DFT results

crystal & space group & case & functional & remark & result \\
\hline
titanium monocarbide (TiC) & No. 187 & - & DFT-PBEsol & - & D(E) averaged from about 0.2 eV below to about 0.2 eV above E$_F$ 0.199 states/eV per atom \\
Ni$_3$Pt$_2$Co$_2$ & No. 12 & uniaxially strained by +0.8% along [010] & HSE03 & - & D(E) averaged from about 0.2 eV below to about 0.2 eV above E$_F$ 0.353 states/eV per atom; spin polarisation near the Fermi level -34.15 %; maximum atom-resolved spin moment 2.295 Bohr magnetons; total energy per atom referenced to zero strain 7.485 meV per atom; uniaxial tensile stress (negative in compression) -3.847 GPa \\
Fe$_2$VScC & No. 123 & - & DFT-r2SCAN & doubtful: a missing or small moment may come from starting with too little spin, or none & D(E) averaged from about 0.2 eV below to about 0.2 eV above E$_F$ 1.090 states/eV per atom \\
Ni$_3$Fe$_4$Co & No. 5 & - & DFT-PBEsol & - & D(E) averaged from about 0.2 eV below to about 0.2 eV above E$_F$ 0.976 states/eV per atom; spin polarisation near the Fermi level -50.78 %; maximum atom-resolved spin moment 2.532 Bohr magnetons \\
TiMoS2Te2 & P-6m2 & on the lattice of HfMoS2Te2 & DFT-HSE06 & - & D(E) averaged from about 0.2 eV below to about 0.2 eV above E$_F$ 0.237 states/eV per atom; maximum atom-resolved spin moment 0.087 Bohr magnetons \\
NiSr$_3$O & No. 221 & - & DFT-PBEsol & - & D(E) averaged from about 0.2 eV below to about 0.2 eV above E$_F$ 0.545 states/eV per atom; G$_{VRH}$ 25.36 GPa; aggregate Young's modulus Y (VRH) 64.17 GPa; single-crystal elastic constant C11 83.19 GPa; single-crystal elastic constant C12 26.65 GPa; single-crystal elastic constant C44 23.59 GPa \\
AgZrSc$_4$ & No. 123 & - & DFT-HSE06 & - & D(E) averaged from about 0.2 eV below to about 0.2 eV above E$_F$ 0.830 states/eV per atom \\
Al$_2$Ir$_2$FeMnNb$_2$ & No. 115 & - & DFT (LDA) & - & D(E) averaged from about 0.2 eV below to about 0.2 eV above E$_F$ 0.305 states/eV per atom; spin polarisation near the Fermi level 64.99 %; G$_{VRH}$ 97.60 GPa; aggregate Young's modulus Y (VRH) 259.2 GPa; single-crystal elastic constant C11 389.6 GPa; single-crystal elastic constant C12 164.7 GPa \\
NiPt$_2$Fe & No. 123 & +1.5% biaxial strain in (001), no Poisson relaxation & WC & - & D(E) averaged from about 0.2 eV below to about 0.2 eV above E$_F$ 0.837 states/eV per atom; average band velocity magnitude at E$_F$ 3.298 10⁵ m/s; spin polarisation near the Fermi level -57.72 %; maximum atom-resolved spin moment 3.265 Bohr magnetons \\
Hf$_3$Ge$_2$ & No. 127 & -2.4% equibiaxial strain in (001) & DFT-r2SCAN & - & D(E) averaged from about 0.2 eV below to about 0.2 eV above E$_F$ 0.580 states/eV per atom; total energy per atom referenced to zero strain 20.40 meV per atom; average in-plane normal stress (+ tensile, − compressive) -7.518 GPa \\
L12 TiPt3 & Pm-3m & -0.5% uniaxial strain along [001] & DFT-PBEsol & doubtful & D(E) averaged from about 0.2 eV below to about 0.2 eV above E$_F$ 0.453 states/eV per atom \\
ZnCo$_2$Hf$_2$ & No. 71 & - & vdW-DF-C09 & - & D(E) averaged from about 0.2 eV below to about 0.2 eV above E$_F$ 0.843 states/eV per atom \\